Computed values

Q: What does LAK on r²SCAN geometries give for an O atom (bonded to 1 In, 1 Ga and 1 Zn; 3.76 Å from the defect) at an O vacancy (charge +2; the missing O was bonded to 1 Ga and 2 Zn; nearest metals Zn at 1.9 Å, Zn at 2.0 Å, Ga at 2.2 Å, Zn at 3.3 Å and Ga at 3.5 Å) in low-density a-InGaZnO4 model with ρ = 5.24 g·cm⁻³ (remark: such values missed their lab check; a learned potential made the glass)?
A: The ¹⁷O quadrupole coupling constant (C_Q) is 2.75 MHz.

Q: What does harmonic transition-state theory on r²SCAN+rVV10//rev-vdW-DF2 give for the reaction Ru(hfac)2* + O* → Ru(CF3C(O)CC(CF3)O)(hfac)* + OH* on Ru(0001) (hfac: hexafluoroacetylacetonate) (remark: the same calculation in rev-vdW-DF2 missed its lab check on barriers)?
A: The base-10 logarithm of the per-site forward rate constant in s⁻¹ at 200 °C and unit coverages is -8.8, the base-10 logarithm of the per-site forward rate constant in s⁻¹ at 300 °C and unit coverages is -4.9, the base-10 logarithm of the per-site forward rate constant in s⁻¹ at 400 °C and unit coverages is -2.2 and the lg(k_rev/s⁻¹) at 300 °C, site-normalised, unit coverages is 3.2.

Task: estimate the HSE06 ΔSCF on r²SCAN+rVV10 geometries result for a C atom (in C16H36MgN4; bonded to 2 N and C; one of 2 alike) of reacted bis(N,N'-diisopropylacetamidinato)magnesium (turned into C16H36MgN4 (with H2 from the slab, on O)) on (101) face of alpha-cristobalite SiO2 carrying 4.9 hydroxyls per square nanometre as single silanols (adsorption density 0.61 nm⁻²) (remark: not checked against measurements; other products may be lower).
Answer: core-level C 1s binding-energy shift (relative to C bonded to 2 N and C in gaseous Mg(iPr-amd)2) 1.50 eV

Q: What does rev-vdW-DF2 give for the elementary step CH3NH2* + * → CH3NH* + H* on Mo(321) (remark: this method missed its lab check)?
A: The activation energy from the adsorbed reactant is 0.64 eV and the apparent activation barrier, referenced to the gas-phase reactant is -0.72 eV.

Task: estimate the DFT-LDA result for the polar o-phase of HfO2 (Pca2₁) ((111) film, equibiaxial strain -1% (tensile positive)) (remark: not checked against measurements).
Answer: a lattice parameter 5.159 Å, b-axis lattice constant 4.959 Å and c lattice parameter 4.981 Å